Simulation summary

r²SCAN predicts that LaLi$_{2}$O$_{7}$Os$_{2}$ in Cmc2$_{1}$ has a volume per atom of 11.4 Å³ per atom.
r2SCAN+rVV10 gives ZrSi3S8 in P21/c a volume per atom of 23.1 Å³ per atom.
r2SCAN+rVV10 gives the (11-22) surface of LaOs2B2 in P6222 a surface energy σ of 2.10 J/m².
r²SCAN predicts that the (110) surface of half-Heusler LiMgSb in F-43m has an IP of 4.61 eV.
r2SCAN+rVV10 gives Ti2CF2 in R-3m a volumetric mass density of 4.32 g/cm^3, a formation energy with respect to competing phases of -16 meV/atom, an atomization energy per atom of 6.30 eV atom⁻¹ and an electronic DOS g(E$_{F}$) of 0.39 per eV per atom.
r²SCAN gives CoIr$_{3}$ in I4/mmm a maximum local moment m$_{max}$ of 2.08 μB, a magnetisation μ$_{0M}$ of 0.57 T, a Fermi-level spin polarization magnitude of 22 % and a FM stabilisation energy against the most favourable competing order of 5 meV per magnetic atom.
r²SCAN predicts that tungsten diboride in R-3m has an E$_{form}$ of -0.35 eV atom⁻¹.
r2SCAN+rVV10 predicts that ordered Na$_{0.5}$Li$_{0.5}$NbTe$_{2}$ in C2/m has an E$_{form}$ of -0.75 eV atom⁻¹.
a learned potential, on slabs that it relaxed and DFT didn't predicts that AlF3 in Pmmn has a mean surface energy γ of the equilibrium morphology (slabs relaxed by ML force field, not by DFT) of 0.73 J/m², a percentage area of the dominant form in the equilibrium habit, from slabs optimised with a machine-learned interatomic potential and not DFT of 29 %, a Wulff shape flatness (MLIP-relaxed slabs, no DFT relaxation) of 1.19, an elongation of the equilibrium crystal shape from slabs relaxed with a machine-learned potential rather than DFT of 1.47 and an ECS sphericity from MLFF-relaxed slabs without DFT relaxation of 0.86.
HSE06 predicts that O$_{9}$Si$_{2}$Sr$_{6}$Te in Fm-3m has a HSE06 minimum same-k energy spacing from the lowest conduction band to the next near the conduction band minimum (up to 5 eV) of 0.26 eV.
a fit to the RPA's screening (on r2SCAN's bands) gives CaO$_{8}$P$_{2}$Sn in C2/m a range-separation parameter of the model dielectric function of 1.42 Å⁻¹.
RPBE gives the (001) surface of Mg3RuGa2 in Immm a RPBE ΔE$_{ads}$(*Cl) of -1.42 eV.
r²SCAN gives Al$_{6}$Be$_{2}$CsO$_{18}$ScV$_{2}$ in R-3m a Wulff-shape surface energy Σγ_hkl A$_{hkl}$/ΣA_hkl of 0.45 J/m², a surface area fraction of the dominant form on the equilibrium crystal shape of 75 %, a flatness of the equilibrium crystal shape of 5.45, a Wulff shape elongation of 1 and an energy of formation of a 5 nm nanocrystal of -3.011 eV atom⁻¹.
r2SCAN+rVV10 predicts that AlCuP$_{8}$Zn$_{2}$ in P2$_{1}$/c has a compression modulus of 84 GPa.
band alignment in G0W0 (on r2SCAN's bands) gives the (010) surface of Na2InGaGe4N8 in P1 a quasiparticle ionisation energy (IE) from G_0W_0 of 6.18 eV, an electron affinity χ at the G_0W_0 level of 3.08 eV, a height of the G0W0 conduction band minimum above the proton reduction level at pH 7 of 0.95 eV, a depth of the G₀W₀ valence band maximum below the water oxidation level at pH 7 of 0.93 eV and a limiting overpotential available for splitting neutral water at the most stable facet from one-shot GW of 0.93 eV.
r2SCAN+rVV10 gives Ga$_{2}$InS$_{12}$Sc$_{7}$ in P-1 a compression modulus of 44 GPa.